Calculated properties

When the (335) surface of TiN [Fm-3m] (unreconstructed, vicinal to N-ended (111), second lowest-energy edge termination in PBEsol at midway chemical potentials, whose least coordinated atom is Ti with 3 neighbours, with 1.3 fewer N atoms per period than the crystal and its terraces would have) is calculated with LDA on rescaled PBEsol geometries (remark: not checked against measurements), the surface energy (chemical potentials midway between the pure elements' limits) is 3.6 J/m². When an isolated GaN(0001) slab of 10 cation planes built from the P6_3mc wurtzite phase (adsorption of OH⁻ at the positive polar face and H⁺ at the opposite face, each at an areal density of 3 per 35 Å², 2×2 cell) is calculated with PBEsol on r²SCAN+rVV10 geometries (remark: not checked against measurements), the surface energy (mean of both faces, relative to the crystal and free H2O at 0 K) is 0.2 J/m², the energy relative to the bulk wurtzite (P63mc) phase and free H2O at 0 K is 21.8 meV per cation and the energy change from the bare film (per pair of charges put on the faces, taking up H2O, negative if favorable) is -4.301 eV. We ran LDA on r²SCAN+rVV10 geometries on an unsupported 10-cation-layer slab model of the rutile (P42/mnm) TiO2 (001) surface (cell: 2×2, cell area: 84 Å², NH3 uptake: 2 per face per cell) (remark: not checked against measurements) and found that its surface energy (mean of both faces, relative to the crystal and free NH3 at 0 K) is 1.0 J/m² and its energy change from the bare film (per NH3 taken up, negative if favorable) is -1.511 eV. When a substrate-free ZrO2 film 7 cation layers thick, cut parallel to the (110) plane of the monoclinic P21/c crystal (nothing adsorbed on either face) is calculated with PBEsol on r²SCAN+rVV10 geometries (remark: not checked against measurements), the surface energy (mean of both faces) is 1.6 J/m², the energy relative to the bulk monoclinic (P21/c) phase is 538.4 meV per cation and the magnitude of the difference between its faces' vacuum levels is 0.07 eV.